r2SCAN with spin–orbit coupling run on HgInPSe in R3m (remark: The undoped crystal's own electrons and holes change the coefficient by 10 μV/K or more up to 10¹⁸ per cm³ at 300 K, up to 10¹⁹ at 600 K and up to 10¹⁹ at 900 K, and the second set's often at heavier doping and lower temperature too. Those values, of which some even have their sign reversed, hang on the gap, and on giving electrons and holes the same relaxation time. r2SCAN usually makes a gap too narrow. HSE06 gives these bands a gap of 0.55 eV) finished: undoped conductivity over relaxation time (a, 300 K) = 0.024 ×10¹⁸ per Ω m s, undoped conductivity over relaxation time (a, 600 K) = 0.38 ×10¹⁸ per Ω m s, undoped conductivity over relaxation time (a, 900 K) = 1.1 ×10¹⁸ per Ω m s, undoped conductivity over relaxation time (c, 300 K) = 0.018 ×10¹⁸ per Ω m s, undoped conductivity over relaxation time (c, 600 K) = 0.32 ×10¹⁸ per Ω m s, undoped conductivity over relaxation time (c, 900 K) = 1.0 ×10¹⁸ per Ω m s
PBEsol with spin–orbit coupling run on Ta3Ga2 in No. 127 finished: highest phonon energy = 39 meV
r2SCAN with spin–orbit coupling run on La3BiO6 in No. 148, mobile holes (h⁺) finished: highest power factor over relaxation time (300 K) = 10 ×10¹⁰ W/(m K² s), highest power factor over relaxation time (600 K) = 11 ×10¹⁰ W/(m K² s), highest power factor over relaxation time (900 K) = 9.1 ×10¹⁰ W/(m K² s)
HSE06 run on TlTmSe2 in R-3m, electrons finished: Seebeck coefficient at 900 K (doping 1e+18 per cm³) = -720 μV/K, Seebeck coefficient at 900 K (doping 1e+19 per cm³) = -522 μV/K, Seebeck coefficient at 900 K (doping 1e+20 per cm³) = -325 μV/K, Seebeck coefficient at 900 K (doping 1e+21 per cm³) = -148 μV/K
r2SCAN run on MgPd5P in No. 123 finished: rms displacement along one axis at 298 K (Mg) = 0.090 Å, rms displacement along one axis at 298 K (Pd) = 0.076 Å, rms displacement along one axis at 298 K (P) = 0.073 Å
r2SCAN run on gamma-MnP4 finished: largest longitudinal e = 0.13 C/m², largest longitudinal d = 0.5 pC/N, largest shear d = 0.9 pC/N, size of hydrostatic d = 0.4 pC/N, largest longitudinal g = 2.5 mV m/N, largest thickness coupling k2 = 0.0 %
r2SCAN run on γ-TeO2 (remark: signs depend on the cell's orientation) finished: piezoelectric strain coefficient (d14) = -3.3 pC/N, piezoelectric strain coefficient (d25) = 12.6 pC/N, piezoelectric strain coefficient (d36) = 0.8 pC/N
r2SCAN+rVV10 and r2SCAN run on Ca3As2 in No. 164 finished: electron Frohlich coupling = 1.38, electron polaron binding = 39 meV, electron polaron mass = 0.92 m_e, hole Frohlich coupling = 1.34, hole polaron binding = 39 meV, hole polaron mass = 0.73 m_e